DFT results

Pt2Ni2GeSi3 [Pm, no. 6], neutral missing Si atom (next to 2 Ni, 4 Pt and 2 Si), 32 atoms per supercell; PBEsol; density of states within about 0.4 eV of the Fermi level: 0.277 states/eV per atom
HfTi3O8 [Immm]; r²SCAN; volume: 10.9 Å³ per atom
LaPd2Si2 [I4/mmm], (100) surface, 6.5 Å film; PBE; work function: 3.87 eV
thortveitite (Sc2Si2O7), (110) surface, 15.1 Å slab; LDA; ionization potential: 7.51 eV
WMoTe4 [P-6m2], Fe substituting for Mo, 1 in 4; rev-vdW-DF2; substitution energy: 1.49 eV
KLaIrO4 [I4mm, no. 107], substitutional N on the O site (next to 1 Ir), 25% N-doped; PBEsol; lattice constant a: 3.938 Å; lattice constant c: 12.50 Å; mean distance from the doped site to its nearest neighbour: 1.930 Å; change in volume per atom: 1.609 %
Pt4S2Se5Te [Cm, no. 8], substitutional As on the S site (site 1 of 2), 16.7% As-doped; PBE; density of states within about 0.4 eV of the Fermi level: 0.253 states/eV per atom
MgSn3O4 [Pmm2], sheet, 1 layer; r²SCAN+rVV10 (remark: doubtful); electron affinity: 2.68 eV
TiMoAl4 [Amm2], neutral Al vacancy (site 2 of 4), under -1% of biaxial strain in the (010) plane (on the ordered crystal's own axes), 36-atom cell, from the pure elements; AM05 (remark: doubtful: it includes the strain energy of another functional's geometry); defect formation energy: 1.70 eV
MnSe [Fm-3m, no. 225]; PBE; density of states within about 0.2 eV of the Fermi level: 0.639 states/eV per atom; mean Fermi velocity: 5.826 10⁵ m/s; spin polarisation near the Fermi level: -28.80 %; largest spin moment on one atom: 3.769 μB
Al5BN6 [P-62m]; r²SCAN+rVV10; shear modulus (Hill average): 52.24 GPa; Young's modulus (Hill average): 135.3 GPa; Poisson's ratio (Hill average): 0.295
ZrTiSi4 [Amm2, no. 38], neutral missing Si atom (site 3 of 4), 30 atoms per supercell; r²SCAN; density of states within about 0.4 eV of the Fermi level: 0.283 states/eV per atom